First-principles data

r2SCAN meta-GGA predicts that GaN:Si (P63mc, [Si] = 2.7×10²¹ cm⁻³, 6.25% of N sites) (periodic charge-neutral doping, pristine r2SCAN lattice constants, SOC not included) (remark: not checked against measurements) has a band velocity relative to the undoped band's (corrected for the array's band folding, valence band, at the level that one hole per dopant would reach) of 0.97, a retained spectral weight of the unfolded valence band at the energy corresponding to one hole per dopant of 55 %, a share of the band on Si (valence band, at the level that one hole per dopant would reach) of 0.2 % and a share of the band on the replaced atom before doping (valence band, at the level that one hole per dopant would reach) of 4.8 %. HSE06 on r²SCAN+rVV10 geometries gives an unsupported 3-cation-layer HfO2 (101) slab cleaved from the tetragonal P42/nmc phase (Miller indices based on a 3.6 × 3.6 × 5.2 Å unit cell, relaxed in-plane lattice constants, areas taken before relaxation, unpassivated) (remark: not checked against measurements; the film left that phase as it relaxed, and what it became depends on the search; the k-mesh can miss a band edge) an ionisation energy (mean of both faces) of 8.34 eV, a χ (mean of both faces) of 2.42 eV and a calculated band gap (counting any surface states) of 5.92 eV.